Computed values

## F-terminated amorphous HfO2 (6.7 F nm⁻²), C atom (bonded to 2 H, C and Al; C-C 1.54 Å, C-Al 1.96 Å) of intact adsorbed AlEt3, coverage 0.84 per nm²
r2SCAN ΔSCF on r2SCAN+rVV10 geometries results
remark: not checked against measurements; one small patch, and a learned potential made the glass; the surface is metastable, as it has a lower form
C 1s core-level shift vs. C bonded to 2 H, C and Al in gas-phase Al(C2H5)3: -0.89 eV
initial-state contribution to the C 1s core-level shift relative to C bonded to 2 H, C and Al in gaseous AlEt3: 0.18 eV
final-state relaxation contribution to the C 1s XPS shift relative to C bonded to 2 H, C and Al in the gas-phase AlEt3 molecule: -1.07 eV

## clean AlN(10-10) slab, Cl atom (bonded to Cl, and to Al of the surface) of intact adsorbed Cl2, coverage 1.08 per nm²
HSE06 ΔSCF on r2SCAN+rVV10 geometries results
remark: not checked against measurements; at best metastable, as a reacted form is lower; less sure, as electrons probably drifted into a level that the hole pulls down
Cl 2p3/2 binding energy shift relative to Cl bonded to Cl in gas-phase Cl2: -2.78 eV

## rutile SnO2 (P42/mnm), Sc on Sn's site, net spin 1 μB at charge 0 and 0 μB at charge -1
hybrid DFT (HSE06) results
remark: the carrier changes its orbital on the way; from an extrapolated curve; such barriers missed their lab check, and real ones can be far lower
Marcus-theory energy barrier to electron capture, initial charge 0: 0.27 eV
classical hole trapping barrier from configuration-coordinate potential energy curves, defect charge -1 before capture: 0.06 eV
nonradiative hole capture barrier in the Marcus approximation, charge state -1 before capture: 0.07 eV

## CCCHCO adsorbed on Rh(100)
rev-vdW-DF2 results
total net Bader charge summed over the adsorbate atoms: -0.75 e
adsorption-induced work function change at a coverage of one adsorbate per 1.16 nm²: 0.08 eV
ω_max of the adsorbate (harmonic): 3033 cm-1

## Au at the Cu Σ3 (111)[1-10] symmetric tilt GB (fcc), substituting for Cu 2.1 Å from the boundary plane, one solute atom per 0.66 nm²
DFT (r2SCAN) results
remark: this method missed its lab check
E_seg vs. substitutional solute in bulk Cu (E_seg < 0: segregation favored): 0.01 eV

## symmetric (112)[1-10] tilt GB in CuAl2 (θ phase) decorated with N interstitials, 1.21 solute atoms per nm²
DFT (r2SCAN) results
remark: not checked against measurements; may include another fault beside the boundary; a lower structure may exist
ΔE_seg, most stable site, referenced to the like site in bulk CuAl2 (negative for binding): -0.07 eV

## nitrogen-vacancy–oxygen complex near the interface of SiO2-capped GaN(1-100), 0.5 Å into the GaN from interface 1
hybrid DFT (HSE06) results
remark: one site in one model; the defect moves or rebonds away from this site; includes a wider rearrangement of the stack; not checked against measurements
passivation reaction energy relative to O2 molecules, with the Fermi level at GaN midgap (negative if exothermic): -4.35 eV
passivation reaction energy (negative if exothermic) from H2O, releasing H2 (Fermi level at mid-gap of GaN): -1.73 eV

## zinc-blende AlAs (F-43m), Sc on Al's site, charge 0
DFT (r2SCAN) results
q_Bader(As) averaged over 4 atoms 2.6 Å from the defect center: -1.91 e
q_Bader(Al) averaged over 11 atoms 4.1 Å from the defect center: 1.99 e
q_Bader(As) averaged over 4 atoms 4.7 Å from the defect center: -1.99 e